Simulation summary

## amorphous Ga-Zn oxide (Ga:Zn = 1:1), O atom (bonded to 2 Ga and 1 Zn; 2.87 Å from the defect) at an O vacancy holding two H (charge 0; as two H on metals; the missing O was bonded to 2 Ga and 1 Zn; nearest metals Ga at 1.7 Å, Ga at 2.9 Å, Ga at 3.1 Å, Zn at 3.6 Å and Ga at 3.7 Å)
DFT-r2SCAN results
remark: not checked against measurements; a learned potential made the glass; includes a lasting rearrangement of the glass; with the core hole its sign may differ
initial-state O 1s core-level binding energy shift relative to the O average in the defect-free film: 0.05 eV
ΔEB(O 1s, initial state) with respect to the same site in the defect-free cell: 0.32 eV

## amorphous indium gallium zinc oxide with an atomic ratio of In:Ga:Zn = 2:3:1, O atom (neighbours Ga at 1.84 Å (which has 4 O), Ga at 1.91 Å (5 O), In at 2.37 Å (5 O), In at 2.39 Å (6 O); 3.91 Å from the defect) at an O vacancy holding one H (charge -1; as H on metal; the missing O was bonded to 2 In, 1 Ga and 1 Zn; nearest metals In at 1.7 Å, Zn at 2.2 Å, Ga at 2.3 Å, In at 3.1 Å and Ga at 3.4 Å)
DFT-r2SCAN results
remark: not checked against measurements; a learned potential made the glass; it may ionize in a larger cell; metals trap two of the electrons, and in HSE06 such forms are almost never as stable as charge +1; without the cell's charged background, about 0.2 eV higher per unit of positive charge; with the core hole its sign may differ
initial-state O 1s core-level binding energy shift relative to the O average in the defect-free film: 0.35 eV
ΔEB(O 1s, initial state) with respect to the same site in the defect-free cell: 0.41 eV

## indium zinc oxide (amorphous, 1 In per 1 Zn), O atom (bonded to 2 In and 2 Zn; 2.60 Å from the defect) at an O vacancy (charge +2; the missing O was bonded to 3 In and 1 Zn; nearest metals Zn at 1.8 Å, In at 2.5 Å, In at 2.7 Å, In at 2.7 Å and Zn at 3.0 Å)
DFT-r2SCAN results
remark: not checked against measurements; a learned potential made the glass; includes a lasting rearrangement of the glass; without the cell's charged background, about 0.2 eV higher per unit of positive charge; with the core hole its sign may differ
initial-state O 1s core-level binding energy shift relative to the O average in the defect-free film: 0.03 eV
ΔEB(O 1s, initial state) with respect to the same site in the defect-free cell: 0.35 eV

## amorphous In-Zn oxide (In:Zn = 1:2), O atom (bonded to 3 In and 1 Zn; 3.69 Å from the defect) at interstitial H (charge -1; as a hydroxyl; nearest metals Zn at 2.2 Å, Zn at 2.5 Å, Zn at 2.6 Å, In at 2.8 Å and In at 2.9 Å)
DFT-r2SCAN results
remark: not checked against measurements; a learned potential made the glass; it may ionize in a larger cell; metals trap two of the electrons, and in HSE06 such forms are almost never as stable as charge +1; without the cell's charged background, about 0.2 eV higher per unit of positive charge; with the core hole its sign may differ
initial-state O 1s core-level binding energy shift relative to the O average in the defect-free film: 0.24 eV
ΔEB(O 1s, initial state) with respect to the same site in the defect-free cell: -0.07 eV